| compound | space group | theory | result |
|---|---|---|---|
| RbLaSiC4N8 | I-4 | DFT-r2SCAN | mean Bader charge (Rb) 0.91 e; mean Bader charge (La) 2.25 e; mean Bader charge (Si) 3.22 e; mean Bader charge (C) 1.78 e; mean Bader charge (N) -1.69 e |
| YScZn2 | P4/mmm | DFT-r2SCAN | mean Bader charge (Y) 1.47 e; mean Bader charge (Sc) 1.44 e; mean Bader charge (Zn) -1.46 e |
| C6H14N4O8S2 | Cc | r²SCAN+rVV10 | mean Bader charge (C) 0.25 e; mean Bader charge (H) 0.47 e; mean Bader charge (O) -1.41 e; mean Bader charge (N) -1.22 e; mean Bader charge (S) 4.05 e |
| ordered Ca3SbAs0.5P0.5 | P21/c | r²SCAN+rVV10 | mean Bader charge (Ca) 1.42 e; mean Bader charge (Sb) -2.11 e; mean Bader charge (As) -2.12 e; mean Bader charge (P) -2.15 e |